amorphous HfO2 with 6.7 OH per nm², reaction O-H* + APTES → O-Si(OEt)2(C3H8N)* + EtOH (APTES = (3-aminopropyl)triethoxysilane), 1.19 nm² cell by optB88-vdW//r2SCAN+rVV10 (remark: r2SCAN+rVV10 missed its lab check on barriers; one patch of a glass that a learned potential made) -> E_TS − E_IS, with the adsorbed state as initial state (IS) 1.04 eV, apparent barrier (transition state vs. separated reactants) -1.12 eV
a-HfF4, ligand transfer F* + Si(CH3)4 → CH3* + SiF(CH3)3, which hands CH3 to a top Hf atom (originally bonded to 6 F), 1.39 nm^2 surface supercell by rev-vdW-DF2//r2SCAN+rVV10 (remark: r2SCAN+rVV10 missed its lab check on barriers; one site of one small amorphous model; the barrier may be largely the molecule's release from another site) -> forward activation barrier starting from the adsorbed reactant 1.31 eV, energy of the transition state relative to the isolated reactants 0.94 eV, reverse barrier height referenced to the adsorbed products 1.02 eV, overall activation energy with desorption included, taken as the largest climb from any state to a later one 1.31 eV
dried amorphous SiO2, with strained, exposed Si and 1.4 free OH per nm², reaction SiH3Cl → SiH3* + Cl* (opening one of the surface's Si-O bonds), 1.45 nm² cell by rev-vdW-DF2//r2SCAN+rVV10 (remark: r2SCAN+rVV10 missed its lab check on barriers; an unconfirmed saddle; one patch of a glass that a learned potential made; the slab has a lower form) -> E_TS − E_IS, with the adsorbed state as initial state (IS) 0.31 eV, apparent barrier (transition state vs. separated reactants) -0.11 eV
otherwise H-passivated 4H-SiC(11-20), reaction CH3* → CH2* + H* (decomposition of an adsorbed fragment; the group's H moves to a surface C atom that is bonded to its site) at two bonded surface atoms (Si-CH3 and bare C), periodic surface cell, 1.07 nm² by rev-vdW-DF2//r2SCAN+rVV10 (remark: r2SCAN+rVV10 missed its lab check on barriers) -> activation energy 1.81 eV, E_a,rev 1.73 eV
otherwise clean Si(001)-2×1, with one Ga atom just under the site, reaction H* + H* → H2(g) (recombinative desorption) at neighbouring atoms of two dimers in one row (Si-H and Si-H), 2.36 nm² cell by rev-vdW-DF2//r2SCAN+rVV10 (remark: r2SCAN+rVV10 missed its lab check on barriers; a bare dimer is flat rather than buckled in some state) -> activation energy 1.91 eV, E_b,rev referenced to the adsorbed products 0.02 eV
Si(110), with one H on each top Si atom, etch step (*Si)(*SiH)SiF2 + HCl(g) → (*Si)SiClF2 + *SiH2 (HCl breaking the Si-Si chain bond; once the site has reacted with 1 HF), 1.25 nm² cell by HSE06-D3(BJ)//r2SCAN+rVV10 with a ωB97M-V cluster correction (remark: r2SCAN+rVV10 missed its lab check on barriers) -> E(TS) − E(adsorbed reactants) 1.61 eV, E(TS) − E(separated reactants) 1.41 eV, E_a,rev 1.45 eV
hydroxylated monoclinic ZrO2(-111), with 4.5 bridging OH per nm², reaction O-H* + O-Hf(NMe2)3* → (O)2Hf(NMe2)2* + HNMe2 (later ligand exchange; following O-H* + Hf(NMe2)4 → O-Hf(NMe2)3* + HNMe2; the grafted Hf is bonded to two O of the surface), 1.33 nm² cell by RPBE//r2SCAN+rVV10 (remark: r2SCAN+rVV10 missed its lab check on barriers; may be largely strain) -> activation energy 0.86 eV, E_b,rev referenced to the adsorbed products 1.05 eV
GeS2 (amorphous), reaction Ge-S + H2O → Ge-OH + H-S of one molecule with one Ge-S bond, mean value for 3 representative bonds by r2SCAN on r2SCAN+rVV10 geometries (remark: barely checked against measurements; a learned potential made the glass; probably about 0.2 eV too low, to judge by coupled cluster on molecules; a higher saddle may lie on the way; at some sites a higher saddle may lie on the way; at some sites it includes the molecule's move from another atom, where it may react more easily) -> E_a (from the molecule's lowest state next to the bond) 0.96 eV
clean p(2×2)-reconstructed Ge(100) surface with asymmetric dimers, reaction GeCl4 → GeCl3* + Cl*, simulation cell cross-section 1.28 nm² by optB88-vdW//r2SCAN+rVV10 (remark: r2SCAN+rVV10 missed its lab check on barriers; a lower path may exist) -> E_TS − E_IS, with the adsorbed state as initial state (IS) 0.23 eV, apparent barrier (transition state vs. separated reactants) -0.33 eV
(110) surface of molybdenum carrying 0.9 I per nm² on the terrace, etch step *Mo + *I → MoI(g) (the Mo is an adatom, and takes I from the terrace), 1.12 nm^2 surface supercell by r2SCAN+rVV10 (remark: not checked against measurements) -> activation energy 0.29 eV, reverse barrier height referenced to the adsorbed products 0.14 eV
β-Si3N4(0001) slab carrying 6.0 OH and 6.0 NH surface groups per nm², reaction O-H* + Ru(EtCp)(dmpd) → O-Ru(EtCp)* + Hdmpd (Ru(EtCp)(dmpd) = (2,4-dimethylpentadienyl)(ethylcyclopentadienyl)ruthenium), simulation cell cross-section 1.50 nm² by optB88-vdW//r2SCAN+rVV10 (remark: r2SCAN+rVV10 missed its lab check on barriers; the slab has a lower form) -> E_TS − E_IS, with the adsorbed state as initial state (IS) 0.97 eV, apparent barrier (transition state vs. separated reactants) -0.17 eV
bare (100) face of TiN, reaction SiMe3(NHSiMe3) → hmds* + H* (by N-H scission, with the H going to the surface's N; SiMe3(NHSiMe3) = hexamethyldisilazane), simulation cell cross-section 1.16 nm² by rev-vdW-DF2//r2SCAN+rVV10 (remark: r2SCAN+rVV10 missed its lab check on barriers) -> E_TS − E_IS, with the adsorbed state as initial state (IS) 0.93 eV, apparent barrier (transition state vs. separated reactants) 0.16 eV